Calculated properties

| formula | case | method | remark | result |
|---|---|---|---|---|
| a-Al$_2$O$_3$ slab with 7.2 surface OH per nm² | reaction O-H* + BuCCH → O-(BuCCH·H)* (BuCCH = 1-hexyne), in-plane cell area 1.11 nm² | optB88-vdW//r2SCAN+rVV10 | r2SCAN+rVV10 missed its lab check on barriers; one patch of a glass that a learned potential made; other bonds change too; the slab has a lower form | transition-state energy referenced to the reactants at infinite separation 0.45 eV |
| a-HfO$_2$ slab with 6.7 surface OH per nm² | reaction O-H* + HfCpCl3 → O-Hf(C5H5)Cl2* + HCl (HfCpCl3 = trichloro(cyclopentadienyl)hafnium) at a full inhibitor layer of bis(dimethylamino)dimethylsilane (bound by SiMe2(NMe2)2 + H* → SiC4H12N* + C2H7N; 1.7 per nm²), in-plane cell area 1.19 nm² | HSE06-D3(BJ)//r2SCAN+rVV10 | not checked against measurements; from a constrained structure, not a true saddle; one patch of a glass that a learned potential made | transition-state energy referenced to the reactants at infinite separation -0.56 eV; activation energy from the adsorbed state 0.19 eV; change in transition-state energy on inhibition, inhibited minus uninhibited, most favourable site on each surface 0.85 eV |
| amorphous Si$_3$N$_4$ with 4.3×10¹⁴ cm⁻² NH$_2$ and 4.3×10¹⁴ cm⁻² NH | reaction N-H* + Ru(tmm)(CO)3 → N-Ru(CO)3(tmm·H)* (Ru(tmm)(CO)3 = tricarbonyl(trimethylenemethane)ruthenium) at a full inhibitor layer of CF3COOH (bound by CF3COOH + NH2* → C2O2F3* + NH3; 3.4 per nm²), less one molecule per cell,, in-plane cell area 1.16 nm² | optB88-vdW//r2SCAN+rVV10 | not checked against measurements; from a constrained structure, not a true saddle; its edge-sharing tetrahedra may be unusually reactive; one patch of a glass that a learned potential made; the slab has a lower form; the true top may be higher | transition-state energy referenced to the reactants at infinite separation 0.24 eV; activation energy from the adsorbed state 1.17 eV; change in transition-state energy on inhibition, inhibited minus uninhibited, most favourable site on each surface 0.11 eV |
| a-SiO$_2$ slab with 4.1 surface OH per nm² | reaction Mo(CO)6 → Mo(CO)5* + CO at a full inhibitor layer of 1,3-dimethylimidazol-2-ylidene (bound by IMe + H* → C5H9N2*; 0.7 per nm²), in-plane cell area 1.45 nm² | optB88-vdW//r2SCAN+rVV10 | not checked against measurements; an unconfirmed saddle; one patch of a glass that a learned potential made; the slab has a lower form | transition-state energy referenced to the reactants at infinite separation 0.31 eV; activation energy from the adsorbed state 1.05 eV; change in transition-state energy on inhibition, inhibited minus uninhibited, most favourable site on each surface 0.17 eV |